Task: estimate the r2SCAN+rVV10 result for one He atom in sp²-bonded amorphous BN (static structure, most stable location in one simulation box, center-to-nearest-atom distance in undisturbed glass: 3.08 Å, shortest contact: He···B 3.08 Å) (remark: the glass is a bond-switching model).
Answer: Bader atomic charge Q(He) -0.01 e, maximum displacement magnitude among the glass matrix atoms 0.00 Å and ΔE_strain of the amorphous host 0.00 eV

Task: estimate the r2SCAN+rVV10 result for one He atom in non-crystalline Nb2O5 (static structure, most stable location in one simulation box, center-to-nearest-atom distance in undisturbed glass: 2.65 Å, shortest contact: He···O 2.68 Å) (remark: a learned potential made the glass).
Answer: Bader atomic charge Q(He) -0.02 e, maximum displacement magnitude among the glass matrix atoms 0.03 Å and ΔE_strain of the amorphous host 0.01 eV

Task: estimate the r2SCAN+rVV10 result for one He atom in non-crystalline AlN (static structure, most stable location in one simulation box, center-to-nearest-atom distance in undisturbed glass: 2.47 Å, shortest contact: He···Al 2.49 Å) (remark: a learned potential made the glass).
Answer: Bader atomic charge Q(He) -0.05 e, maximum displacement magnitude among the glass matrix atoms 0.03 Å and ΔE_strain of the amorphous host 0.01 eV

Task: estimate the r2SCAN+rVV10 result for one He atom in p-OSG (SiCOH) with 2 CH3 per 3 Si (cell composition Si27C18O45H54) (static structure, most stable location in one simulation box, center-to-nearest-atom distance in undisturbed glass: 2.78 Å, shortest contact: He···H 2.80 Å) (remark: the glass is a bond-switching model).
Answer: Bader atomic charge Q(He) 0.00 e, maximum displacement magnitude among the glass matrix atoms 0.04 Å and ΔE_strain of the amorphous host 0.00 eV

Q: What does r2SCAN+rVV10 give for one He atom in borophosphosilicate glass with three B and two P to 14 Si (modelled as Si28B6P4O75) (at one cell's lowest site, centred 2.98 Å from the nearest atom of the undisturbed glass, closest contact He to O 2.98 Å, at rest) (remark: the glass is a bond-switching model)?
A: The Bader atomic charge Q(He) is -0.01 e, the maximum displacement magnitude among the glass matrix atoms is 0.04 Å and the ΔE_strain of the amorphous host is 0.00 eV.

Task: estimate the r2SCAN+rVV10 result for one He atom in non-crystalline Si4O5N2 (static structure, most stable location in one simulation box, center-to-nearest-atom distance in undisturbed glass: 2.94 Å, shortest contact: He···O 2.94 Å) (remark: a learned potential made the glass).
Answer: Bader atomic charge Q(He) -0.01 e, maximum displacement magnitude among the glass matrix atoms 0.01 Å and ΔE_strain of the amorphous host 0.00 eV

Q: What does r²SCAN give for the He interstitial at the (11-20) prismatic stacking fault in ZnO in P6_3mc, #186 (1/2[1-101] shift, net charge 0 in units of the elementary charge)?
A: The net atomic charge of He from Bader analysis, lowest-energy site in the fault is -0.04 e, the dNN(He), lowest-energy fault site is 2.345 Å, the Q_Bader(He), far from the fault is -0.05 e, the distance between He and its closest neighboring atom, far from the fault is 2.145 Å and the ΔV_rel at a site remote from the fault plane is 3.2 Å^3.

Q: What does r2SCAN+rVV10 give for one He atom in amorphous Si-O-C network in which 9% of the atoms are C and none are H (model stoichiometry Si42C10O64) (static structure, most stable location in one simulation box, center-to-nearest-atom distance in undisturbed glass: 3.03 Å, shortest contact: He···O 3.03 Å) (remark: the glass is a bond-switching model)?
A: The Bader atomic charge Q(He) is -0.01 e, the maximum displacement magnitude among the glass matrix atoms is 0.02 Å and the ΔE_strain of the amorphous host is 0.00 eV.

Task: estimate the r²SCAN result for interstitial He atom at a coherent twin interface on the (111) plane of Rh in Fm-3m, #225.
Answer: net atomic charge of He from Bader analysis, lowest-energy site in the fault -0.08 e, dNN(He), lowest-energy fault site 1.787 Å, Q_Bader(He), far from the fault -0.10 e, distance between He and its closest neighboring atom, far from the fault 1.803 Å and ΔV_rel at a site remote from the fault plane 7.5 Å^3

Task: estimate the r2SCAN+rVV10 result for one He atom in Si32P4O74 supercell representing PSG with Si/P = 8 (at the saddle point of the bottleneck found in one amorphous cell, encircled by 9 Si, 1 P and 10 O atoms, centered 2.14 Å from the closest unperturbed network atom, He and O making the closest contact at 2.33 Å) (remark: the glass is a bond-switching model).
Answer: Bader atomic charge Q(He) -0.02 e, maximum displacement magnitude among the glass matrix atoms 0.21 Å and ΔE_strain of the amorphous host 0.05 eV